Calculated properties

With B2GP-PLYP-D3(BJ)//ωB97X-D3(BJ), we obtain for the gas-phase dissociative ionization e⁻ + acac → CH3CCHC(O)CH3 + O⁺ + 2 e⁻ (parent molecule: the neutral radical of the acetylacetonato ligand) (remark: not checked against measurements) a thermochemical reaction threshold ΔE(0 K) of 18.97 eV. Calculations on the gas-phase dissociative electron attachment e⁻ + AlH(NEt2) → Al(NEt2) + H⁻ with r2SCAN-D4//ωB97X-D3(BJ) (remark: not checked against measurements) yield a thermochemical reaction threshold ΔE(0 K) of 1.32 eV. With ωB97M-V//ωB97X-D3(BJ), we obtain for the gas-phase ion-pair formation e⁻ + Ir(MeCp)(C2H4) → Ir(MeCp)⁻ + C2H4⁺ + e⁻ (remark: not checked against measurements) a thermochemical reaction threshold ΔE(0 K) of 12.13 eV. Calculations on the gas-phase dissociative electron attachment e⁻ + SiHFClI → SiHFI + Cl⁻ with PBE0-D3(BJ)//ωB97X-D3(BJ) (remark: not checked against measurements) yield a thermochemical reaction threshold ΔE(0 K) of 1.11 eV. Calculations on the gas-phase ion-pair formation e⁻ + Si(O)H → SiH⁺ + O⁻ + e⁻ with ωB97M-V//ωB97X-D3(BJ) (remark: not checked against measurements) yield a thermochemical reaction threshold ΔE(0 K) of 12.23 eV. With PBE0-D3(BJ)//ωB97X-D3(BJ), we obtain for the gas-phase dissociative electron attachment e⁻ + WOCl4 → WCl4 + O⁻ (remark: not checked against measurements) a thermochemical reaction threshold ΔE(0 K) of 4.56 eV. With r2SCAN-D4//ωB97X-D3(BJ), we obtain for Cl-atom loss on electron ionization of gaseous PtCl₄ (products: PtCl₃⁺ + Cl + 2 e⁻) (remark: not checked against measurements) a thermochemical reaction threshold ΔE(0 K) of 11.90 eV. Calculations on electron-impact dissociative attachment of TaOCl gas forming TaCl and O⁻ with CCSD(T)//ωB97X-D3(BJ) (remark: not checked against measurements; a ground state's spin is unsure; lacks the spin-orbit correction) yield a thermochemical reaction threshold ΔE(0 K) of 6.82 eV. With r2SCAN-D4//ωB97X-D3(BJ), we obtain for the dissociative attachment process e + SiCl₃(OH) → Cl + SiCl₂(OH)⁻ in the gas phase (remark: not checked against measurements) a thermochemical reaction threshold ΔE(0 K) of 2.34 eV. With r2SCAN-D4//ωB97X-D3(BJ), we obtain for the gas-phase electron-impact dissociative ionization e + V(SH)₂ → V(SH)⁺ + SH + 2e (remark: not checked against measurements) a thermochemical reaction threshold ΔE(0 K) of 10.45 eV. With CCSD(T)//ωB97X-D3(BJ), we obtain for the gas-phase dissociative electron attachment e⁻ + MoF4Cl2 → MoF4Cl + Cl⁻ (remark: not checked against measurements; some of this molecule's thresholds have a large triples correction) a thermochemical reaction threshold ΔE(0 K) of -1.75 eV. With CCSD(T)//ωB97X-D3(BJ), we obtain for the gas-phase dissociative electron attachment e⁻ + SiH3(OMe) → SiH2(OMe)⁻ + H (remark: not checked against measurements) a thermochemical reaction threshold ΔE(0 K) of 2.63 eV. With ωB97M-V//ωB97X-D3(BJ), we obtain for the gas-phase dissociative ionization e⁻ + GaCl3(OMe2) → GaCl2(OMe2)⁺ + Cl + 2 e⁻ (remark: not checked against measurements) a thermochemical reaction threshold ΔE(0 K) of 10.99 eV. Calculations on the gas-phase dissociative electron attachment e⁻ + NiMe → Ni⁻ + CH3 with PBE0-D3(BJ)//ωB97X-D3(BJ) (remark: not checked against measurements; the double hybrid and the other functionals disagree) yield a thermochemical reaction threshold ΔE(0 K) of 1.40 eV. Calculations on the gas-phase dissociative ionization e⁻ + In(C5Me5)Me → In(C5Me5) + CH3⁺ + 2 e⁻ with B2GP-PLYP-D3(BJ)//ωB97X-D3(BJ) (remark: not checked against measurements) yield a thermochemical reaction threshold ΔE(0 K) of 9.98 eV. Calculations on the gas-phase ion-pair formation e⁻ + SbCl2(NHMe) → SbCl(NHMe)⁺ + Cl⁻ + e⁻ with B2GP-PLYP-D3(BJ)//ωB97X-D3(BJ) (remark: not checked against measurements) yield a thermochemical reaction threshold ΔE(0 K) of 6.89 eV. Calculations on the gas-phase electron-impact dissociative ionization e + As(NH₂)₂ → As(NH₂)⁺ + NH₂ + 2e with PBE0-D3(BJ)//ωB97X-D3(BJ) (remark: not checked against measurements) yield a thermochemical reaction threshold ΔE(0 K) of 10.35 eV. With r2SCAN-D4//ωB97X-D3(BJ), we obtain for ion-pair production in the gas phase (e + SbH₂I → SbHI⁺ + H⁻ + e) (remark: not checked against measurements) a thermochemical reaction threshold ΔE(0 K) of 10.08 eV. With r2SCAN-D4//ωB97X-D3(BJ), we obtain for the gas-phase dissociative ionization e⁻ + GeCl3(NHMe) → GeCl2(NHMe) + Cl⁺ + 2 e⁻ (remark: not checked against measurements) a thermochemical reaction threshold ΔE(0 K) of 16.72 eV. Calculations on the gas-phase dissociative ionization e⁻ + CdMe → Cd + CH3⁺ + 2 e⁻ with r2SCAN-D4//ωB97X-D3(BJ) (remark: not checked against measurements) yield a thermochemical reaction threshold ΔE(0 K) of 10.58 eV. Calculations on ion-pair production in the gas phase (e + SiHFBr₂ → SiHFBr⁺ + Br⁻ + e) with PBE0-D3(BJ)//ωB97X-D3(BJ) (remark: not checked against measurements) yield a thermochemical reaction threshold ΔE(0 K) of 8.74 eV. With ωB97M-V//ωB97X-D3(BJ), we obtain for the gas-phase reaction e + WH₂F₃ → WH₂F₂ + F⁺ + 2e (remark: not checked against measurements; a ground state's spin is unsure) a thermochemical reaction threshold ΔE(0 K) of 22.13 eV. With ωB97M-V//ωB97X-D3(BJ), we obtain for the gas-phase ion-pair formation e⁻ + CrMe → Cr⁺ + CH3⁻ + e⁻ (remark: not checked against measurements) a thermochemical reaction threshold ΔE(0 K) of 8.69 eV. With r2SCAN-D4//ωB97X-D3(BJ), we obtain for the gas-phase ion-pair formation e⁻ + Al(CH2tBu)Cl2 → Al(CH2tBu)Cl⁺ + Cl⁻ + e⁻ (remark: not checked against measurements) a thermochemical reaction threshold ΔE(0 K) of 7.87 eV.